With r2SCAN+U, we obtain for RbCrUO₆ (space group P2₁/c, no. 14) an average Rb Bader charge of 0.91 e, an average Cr Bader charge of 2.12 e, an average U Bader charge of 3.08 e and an average O Bader charge of -1.02 e.

Calculations on Sr₃Mg₃Sn₈ (space group Immm, no. 71) with r2SCAN yield an average Sr Bader charge of 1.36 e, an average Mg Bader charge of 1.25 e and an average Sn Bader charge of -0.98 e.

Calculations on ScCo6P4 (space group P-6m2) with r2SCAN yield an average Sc Bader charge of 1.64 e, an average Co Bader charge of 0.13 e and an average P Bader charge of -0.61 e.

With r2SCAN, we obtain for Mo₂RhPt₅ (space group Amm2, no. 38) an average Mo Bader charge of 1.24 e, an average Rh Bader charge of -0.14 e and an average Pt Bader charge of -0.47 e.